Computed values

crystal; symmetry; system; functional; remark; result
LaAgSi (lanthanum silver silicide); I41md; -; DFT (LDA); doubtful: it includes the strain energy of another functional's geometry; formation energy from the elements -0.52 eV atom⁻¹
SrGa4O7; C2/c; +1.6% uniaxial strain along [001]; MACE-MPA-0+D3(BJ) (machine-learned potential); without LO-TO splitting; highest-frequency Γ mode without LO–TO splitting 765 cm-1
GeSn3; I-42d; -; DFT-r2SCAN; without LO-TO splitting; highest-frequency Γ mode without LO–TO splitting 226 cm-1
Sc2GaP (scandium gallium phosphide); Cmcm; -; DFT-r2SCAN; without LO-TO splitting; highest-frequency Γ mode without LO–TO splitting 367 cm-1